Simulation summary

We ran DFT-HSE06 on Si on Ga's site with added H near the interface of Si3N4 on the polar faces of GaN (interface 1 (Si3N4 on Ga-polar GaN(0001)), 0.8 Å into the GaN) (remark: one site in one model; a metastable level; this method missed its lab check) and found that its E_t − E_v (+1/0), GaN is 1.52 eV.

We ran DFT-HSE06 on the nitrogen-vacancy–oxygen complex near the interface of Si3N4-capped polar Al0.25Ga0.75N (depth 1.4 Å in a-Si3N4 from interface 2 with the N face (000-1) of Al0.25Ga0.75N) (remark: one site in one model; shallow levels aren't counted) and found that its equilibrium trap charge state with the Fermi level at E_v of Al0.25Ga0.75N is 1 e and its equilibrium charge state with E_F at the conduction band edge of Al0.25Ga0.75N is -1 e.

We ran ωB97X-D3(BJ) on the reactant complex of the gas-phase ligand exchange Ti(N(CH3)2)2Cl2 + Al(CH3)3 → Ti(N(CH3)2)(CH3)Cl2 + Al(N(CH3)2)(CH3)2 (spin singlet) and found that its entropy with respect to the infinitely separated reactants (298 K, 1 bar) is -222.3 J/(mol K), its Ti–Al bond length (additional bond between the reactants) is 2.86 Å, its Ti–Al Mayer BO (additional inter-reactant bond) is 0.14 and its sum of Hirshfeld charges on the atoms of the first reactant is 0.11 e.

We ran optB88-vdW//rev-vdW-DF2 on the reaction MoO2(acac)2* → MoO2(acac)* + acac* on Mo(321) (acac: acetylacetonate) (remark: the same calculation in rev-vdW-DF2 missed its lab check; the barrier may be far too high, as the path may not begin at the reactant's lowest pose; no saddle, as the path falls straight to the products) and found that its top of the proposed energy profile, referenced to the adsorbed reactant is 0.23 eV and its maximum energy along the proposed reaction path, relative to the gas-phase reactant is -6.75 eV.

We ran DFT-PBEsol on Ru-for-Ni substitution at the (111) twin interface in MnP-type NiSi (1.14 nm² per solute atom) (remark: not checked against measurements) and found that its minimum segregation energy over all sites, relative to a substitutional site in bulk NiSi (negative if bound) is -0.35 eV.

When substitutional Ni on the Ti site in anatase titanium dioxide (total magnetization (μB): 1 for q = +1, 0 for q = 0) is calculated with DFT-r2SCAN (remark: the same atoms are lower as another defect; the host itself traps this carrier about as well; this method missed its lab check), the E(1+/0) - E_VBM is 0.14 eV and the E_CBM - E(1+/0) is 2.39 eV.

We ran DFT-r2SCAN on the 12 O atoms (those within 4 Å of the defect) at an O vacancy (charge 0; the missing O was bonded to 4 In; nearest metals In at 1.4 Å, In at 2.0 Å, In at 2.4 Å, In at 2.8 Å and Zn at 3.7 Å) in amorphous In-Zn-O with In:Zn = 2:1 (remark: not checked against measurements; a learned potential made the glass) and found that its mean initial-state O 1s core-level shift (CLS) in binding energy vs. the same atoms without the defect is 0.13 eV.

We ran harmonic transition-state theory on optB88-vdW//rev-vdW-DF2 on Ir(CH2CHCH2)3* + O* → Ir(CH2CHCH2)2(CH2CHCH)* + OH* on Ir(111) (5.0 O/nm² precoverage) (in-plane cell area 1.61 nm²) (remark: the same calculation in rev-vdW-DF2 missed its lab check on clean surfaces' barriers; the barrier may be too high, as the path starts above the reactants' lowest state; may be too fast, as any rise to the separated fragments isn't counted) and found that its log10 of the forward reaction rate per site in s⁻¹ at unit coverages and 200 °C is 1.1, its log10 of the forward reaction rate per site in s⁻¹ at unit coverages and 300 °C is 3.2 and its log10 of the forward reaction rate per site in s⁻¹ at unit coverages and 400 °C is 4.7.

We ran PBEsol on r²SCAN+rVV10 geometries on the 6-cation-layer rutile (P42/mnm) TiO2(110) slab in vacuum ((2×1) slab cell, clean, 1 Be-for-Ti substitution and 1 V_O per 38 Å² surface unit cell, dopants at the slab centre) (remark: not checked against measurements) and found that its solution energy (taking up wurtzite BeO and giving off rutile TiO2) is 1.840 eV per Be and its vacuum-level step change abs(ΔE_vac(doped) − ΔE_vac(undoped)) is 0.07 eV.

We ran HSE06 ΔSCF on r²SCAN+rVV10 geometries on an F atom (bonded to Hf; one of 4 alike) of intact adsorbed HfF4 on amorphous SiO2 terminated with 2.1 OSiMe3 and 2.1 OH per nm² (surface coverage 0.69 nm⁻²) (remark: its lab check passed, but had no case like this; one small patch, and a learned potential made the glass; the surface is metastable, as it has a lower form) and found that its F 1s binding energy (referenced to the vacuum level of the adsorbate-free surface, calibrated to one measured line) is 689.54 eV.

We ran r²SCAN-D4//ωB97X-D3(BJ) on the gas-phase dissociative ionization e⁻ + Y(NH2)(NMe2)2 → Y(NMe2)2 + NH2⁺ + 2 e⁻ (remark: not checked against measurements) and found that its 0 K thermochemical threshold energy is 15.01 eV.

When a free-standing (-111) slab of monoclinic (P21/c) ZrO2 with 6 cation layers (bare, defects per 44 Å²: 2 Nd on Zr and 1 V_O, dopant position: cation layer 1 (surface)) is calculated with r²SCAN+rVV10 (remark: not checked against measurements), the average effective coordination number (ECN) of neodymium atoms is 5.45, the average Nd–ligand distance in the first coordination shell is 2.333 Å, the avg. Nd partial charge (Bader) is 2.15 e, the min. Nd–Nd pair distance is 3.60 Å, the shortest Nd–vacancy distance d(Nd–V_O) is 2.05 Å and the mean bond-vector change far from the dopant atoms is 0.00 Å.

We ran DFT-HSE06 on the molecular O2 interstitial defect in amorphous InZnO (In/Zn = 1/1) (at a site beside a void where it rests at charge 0 as a triplet O2 molecule, with O bonded to no metal, and O bonded to In at 2.41 Å, In at 2.62 Å) (remark: a learned potential made the glass; not checked against measurements, and a related check on crystals missed; one site in one model) and found that its correlation energy U is 0.89 eV.

We ran DFT-PBEsol on the complex formed by a Rh-site vacancy and interstitial C in Rh2Si (Pnma) (vacancy at the Rh 4c site, NN shell Si at 2.47 Å) (remark: not checked against measurements) and found that its ΔE_f relative to the most stable C site (Rh-rich limit set by E_f = 0 for a native defect) is 3.02 eV, its ΔE_f relative to the most stable C site (Si-rich limit set by E_f = 0 for a native defect) is 0.00 eV and its formation energy relative to the most stable C site, at the midpoint of the chemical potential range is 0.95 eV.

We ran DFT-HSE06 on B on Mg's site next to Li on Mg's site in MgO (Fm-3m) (charge +1, spin 1/2, about Cs symmetry, nucleus: Li with 6 O at 1.99 to 2.26 Å and 1 B at 2.44 Å, part of the defect, 3.85 Å from the atom with the most spin) (remark: HSE06, which gave the structure, may spread the hole too far) and found that its contact hyperfine coupling to the lithium-7 nucleus is -0.11 MHz, its ⁷Li dipolar hyperfine coupling T (A∥ = a_iso + 2T) is 0.45 MHz, its quadrupole coupling constant χ(⁷Li) is -0.08 MHz and its site spin magnetisation (Voronoi-cell integration) is 0.000 electrons.

When the gas-phase ligand exchange In(C2H5)2F + Zn(C2H5)2 → In(C2H5)3 + Zn(C2H5)F is calculated with r²SCAN-D4//ωB97X-D3(BJ) (remark: not checked against measurements; the saddle lies below the separated products; part of the path wasn't followed, so the barrier may be higher), the singlet TS enthalpy at 298 K with respect to the isolated reactants is -56.7 kJ/mol.

When a bilayer of boron phosphide on WSSe (Se-W-S from the bottom) in AbA Ac stacking (sites lettered from the bottom, anions in capitals, strained to a common lattice) is calculated with rev-vdW-DF2 (remark: not checked against measurements), the potential step ΔV (upper minus lower vacuum) is -609.3 mV.

We ran DFT-r2SCAN on a Zn atom (bonded to 4 O; 2.39 Å from the defect) at an O vacancy holding one H (charge +1; as H on metal; the missing O was bonded to 2 Ga and 2 Zn; nearest metals Zn at 1.9 Å, Ga at 1.9 Å, Zn at 2.4 Å, Ga at 2.4 Å and Zn at 3.4 Å) in amorphous Ga-Zn oxide (Ga:Zn = 2:1) (remark: not checked against measurements; a learned potential made the glass; without the cell's charged background, about 0.2 eV higher per unit of positive charge; with the core hole its sign may differ) and found that its initial-state zinc 1s core-electron binding energy minus its mean value in the film without defects is 0.50 eV and its initial-state Zn 1s core-level binding energy shift relative to the same atom in the defect-free structure is 0.23 eV.

When a zirconium–oxygen divacancy in ordered Hf0.5Zr0.5O2 (Pc) (at an O site coordinated by 1 Hf and 2 Zr (mean distance 2.11 Å), magnetic moment 0 μB in charge state 0 and 1 μB in charge state -1) is calculated with DD-r²SCAN (remark: one charge is never the lowest (negative U); the host also self-traps holes; such values missed their lab check), the vertical photoionization energy for hole emission from charge state 0 is 5.83 eV.

We ran DFT-r2SCAN on Al on C's site next to interstitial H in C (Fd-3m) (net spin 0 μB at charge 0 and 1 μB at charge -1) (remark: the pair isn't bound at some charges; one vibration describes it poorly; from an extrapolated curve; such barriers missed their lab check, and real ones can be far lower) and found that its Marcus barrier for electron capture in charge state 0 is 0.24 eV.

We ran ωB97M-V/C-PCM//B3LYP-D4 on the aqueous cleavage of the Si-Cl bond of Si(SiH3)3-Cl (a cluster model of silicon after a halogen's etch) by HO2⁻ (keeping its O-O bond) (3 extra explicit H2O, [etchant] = 1 M, associative pathway) (remark: this method missed its lab check; the change with temperature is unreliable; rough, as its top isn't a saddle) and found that its log10 of the reaction rate per bond in 1/s from the Eyring equation at 80 °C with 1 M etchant is 8.6.

We ran rev-vdW-DF2 on the atomic-F-covered Al/Cu-terminated η2-CuAl(001) surface (axes b < c < a) (in-plane cell area 1.23 nm²) (remark: not checked against measurements; the surface itself rearranges; may be far too high, as forms that rebuild the surface were set aside) and found that its adsorbate formation energy averaged over the layer, 8.1 nm⁻², with the chemical potential set by F2(g) is -4.37 eV.

We ran RPBE on r²SCAN+rVV10 geometries on the Mo(110)/w-Al0.67Sc0.33N(0001)/Mo(110) capacitor in short circuit (8 cation planes thick, ordered alloy with zigzag chains of the rarer cation, bcc Mo strained to fit the film, single domain, with In in place of all the outermost cations at its top interface, polarized away from the top interface) (remark: not checked against measurements; an interface reacted) and found that its through-thickness electric field in the film (positive along P, negative against it) is -0.5 MV/cm.

We ran optB86b-vdW on r²SCAN geometries on Rh migration by the vacancy mechanism in Ru2Al3 (I4/mmm) (on Ru's site, paired with a vacancy of Ru, rich limits set by the pure elements or spontaneous vacancies, ignoring other compounds) (remark: the same calculation in r2SCAN missed its lab check; an upper bound; diffusion in real samples may be far faster) and found that its diffusion activation energy at the equilibrium vacancy concentration under Ru-rich conditions is 5.41 eV and its diffusion activation energy at the equilibrium vacancy concentration under Al-rich conditions is 3.74 eV.